Simulation summary

* θ-Al2O3, Ga_Al-V_O associate, charge +1, spin 1/2, on the Al site with 4 O at a mean 1.77 Å and the O site with 3 Al at a mean 1.83 Å, about Cs symmetry, nucleus: O with 1 Ga at 1.87 Å and 3 Al at 1.92 to 1.97 Å, 1.87 Å from the atom with the most spin: r2SCAN on HSE06 geometries (remark: this charge is never the stable one; in a test radical the isotropic part was over 25% off the all-electron value) ¹⁷O isotropic hyperfine coupling constant -21.6 MHz, A_dip(¹⁷O) (A∥ = A_iso + 2A_dip) -6.43 MHz